Simulation summary

Measurements on ZnSiP2 (I-42d) find a density of 3.39 g/cm³ (X-ray).
Task: estimate the r2SCAN+rVV10 result for chalcopyrite-type zinc silicon phosphide.
Answer: density 3.44 g/cc, energy relative to competing phases -161 meV/atom and crystal binding energy relative to isolated atoms 3.79 eV/atom

Q: What does optB86b-vdW give for Y₃PtTeBr₂ (R3m)?
A: The density is 6.35 g/cc, the energy relative to competing phases is 39 meV/atom and the electronic DOS g(E_F) is 0.64 per eV per atom.

Task: estimate the r2SCAN+rVV10 result for hexagonal InGaO3 (P63/mmc).
Answer: density 6.76 g/cc, energy relative to competing phases -5 meV/atom and crystal binding energy relative to isolated atoms 4.88 eV/atom

Task: estimate the r2SCAN result for Zr₃Mn₃BeAs₂ (P6̄2m).
Answer: density 6.84 g/cc, crystal binding energy relative to isolated atoms 4.78 eV/atom and electronic DOS g(E_F) 0.257 per eV per atom

Q: What does r2SCAN give for Na₂CdS₂ (P4̄m2)?
A: The density is 3.41 g/cc and the crystal binding energy relative to isolated atoms is 2.90 eV/atom.

Experimentally, TiRh3 (Pm-3m) has a density of 10.51 g/cm³.
Task: estimate the r2SCAN result for TiRh₃ (Pm3̄m).
Answer: density 10.62 g/cc, crystal binding energy relative to isolated atoms 5.92 eV/atom and electronic DOS g(E_F) 0.83 per eV per atom

Q: What does r2SCAN give for ThPa₄ (P4/nmm)?
A: The density is 14.71 g/cc, the crystal binding energy relative to isolated atoms is 6.23 eV/atom and the electronic DOS g(E_F) is 2.065 per eV per atom.

Measurements on OsGe2 (C2/m) find a density of 11.1 g/cm³ (monoclinic, pycnometric).
Task: estimate the r2SCAN+rVV10 result for OsGe2 (C2/m).
Answer: density 11.93 g/cc, energy relative to competing phases -18 meV/atom and crystal binding energy relative to isolated atoms 5.65 eV/atom

Task: estimate the r2SCAN result for K2Zr11NbTe8 (Cmmm).
Answer: density 5.78 g/cc and energy relative to competing phases 8 meV/atom

Q: What does r2SCAN give for ZnGeF₆ (zinc hexafluorogermanate) (R3̄)?
A: The density is 4.44 g/cc, the energy relative to competing phases is -102 meV/atom and the crystal binding energy relative to isolated atoms is 3.98 eV/atom.

Task: estimate the r2SCAN result for RuB₂S₃ (P6₃22).
Answer: density 4.53 g/cc, crystal binding energy relative to isolated atoms 4.92 eV/atom and electronic DOS g(E_F) 0.106 per eV per atom

Task: estimate the r2SCAN result for Cu5Hg2Ga5Cl24 (P2).
Answer: density 3.41 g/cc, energy relative to competing phases 43 meV/atom and crystal binding energy relative to isolated atoms 2.82 eV/atom

Q: What does r2SCAN give for KMgH₃ (potassium magnesium hydride) (Pm3̄m)?
A: The density is 1.74 g/cc, the energy relative to competing phases is -17 meV/atom and the crystal binding energy relative to isolated atoms is 2.28 eV/atom.

Task: estimate the PBE result for ZrNiCuAs2 (P3m1).
Answer: density 7.15 g/cc, energy relative to competing phases 54 meV/atom, crystal binding energy relative to isolated atoms 4.63 eV/atom and electronic DOS g(E_F) 0.53 per eV per atom

Q: What does r2SCAN give for hexagonal Ni2In (P63/mmc)?
A: The density is 9.45 g/cc, the energy relative to competing phases is 138 meV/atom, the crystal binding energy relative to isolated atoms is 3.91 eV/atom and the electronic DOS g(E_F) is 0.49 per eV per atom.

Task: estimate the r2SCAN+rVV10 result for TlYO₂Br₂ (P2₁/m).
Answer: density 5.74 g/cc, energy relative to competing phases 71 meV/atom and crystal binding energy relative to isolated atoms 4.50 eV/atom